{"formula": "Ge3Mo4S11", "sg": "No. 143", "xc": "HSE", "calculated Eg (direct) [eV]": 2.24}
{"formula": "Cs3NiO2(O2)2", "sg": "No. 5", "xc": "r2SCAN+U", "calculated Eg (direct) [eV]": 0.80}
{"formula": "silver gallium oxide", "sg": "No. 122", "xc": "HSE", "calculated Eg (direct) [eV]": 1.76, "density [g/cm^3]": 6.35, "energy relative to competing phases [meV per atom]": 44, "experiment": "AgGaO2 (β, cristobalite structure, Pna21): band gap 2.18 eV"}
{"formula": "KCuTe", "sg": "No. 194", "xc": "HSE", "calculated Eg (direct) [eV]": 1.65}